Computed values

Q: What does HSE06 give for a defect pair of a vacant oxygen site and a vacant oxygen site in baddeleyite-type HfO2 (charge -3, spin 1/2, on the O site with 4 Hf at a mean 2.20 Å and the O site with 4 Hf at a mean 2.20 Å, about Ci symmetry, nucleus: O with 3 Hf at 2.03 to 2.15 Å, 3.58 Å from the atom with the most spin, mean of 2 alike)?
A: The isotropic ¹⁷O hyperfine constant A_iso is -3.48 MHz, the ¹⁷O anisotropic hfi parameter (A∥ − a)/2 is -0.72 MHz, the ¹⁷O NQCC is -0.82 MHz, the asymmetry parameter of the electric-field-gradient (EFG) tensor is 0.69, the N↑ − N↓ in the atom's Voronoi cell is 0.014 electrons and the p contribution to the site's PAW-sphere spin magnetisation is 0.002 electrons.